Calculated properties

| Formula | Space group | Case | Method | Remark | net magnetic moment μ [μB/atom] |
|---|---|---|---|---|---|
| FeCuC5N6O | I4mm | +0.8% biaxial strain in the (110) plane | MS1 | - | 0.1 |
| hexagonal NiCo4Fe | P6/mmm | at the lattice parameters of FeCo4Pt | r²SCAN | - | 1.8 |
| Cr3MnSe8 | R-3m | -4.5% biaxial strain in the (0001) plane | vdW-DF2 | - | 0.8 |
| rhombohedral Ni3IrV3Si5 | R3m | - | BEEF-vdW | - | 0.1 |
| orthorhombic PtCo2PdGe2 | Amm2 | - | GGA-PBEsol | - | 0.0 |
| tetragonal Co7Cr | P4/mmm | biaxial ε∥ = -3%, (001) plane | PBEsol+SOC | doubtful | 0.9 |
| Fe2PtAl3 | P4/mmm | +2% uniaxial strain along [100], other dimensions held | HSE | - | 0.6 |
| cubic Co5Ti | F-43m | biaxial ε∥ = +0.75%, (001) plane | GGA-PBEsol | - | 1.1 |
| Mo3Co3Ni2 | Pmm2 | on the lattice of Mo3Co3Pt2 | AM05 | - | 0.5 |
| Ti2CrN3 | I4/mmm | -2.25% biaxial strain in the (001) plane, other dimensions held | DFT-LDA | - | 0.3 |
| Ce2Ru2Al2C | C2/m | -1.5% uniaxial strain along [100] | r²SCAN | doubtful: the run may have ended in a false, metastable or unconverged electronic or spin state | 0.2 |
| trigonal Tb2O3 (terbium(III) oxide) | P-3m1 | +2% equibiaxial strain in (0001), other strain components zero | r²SCAN | - | 2.4 |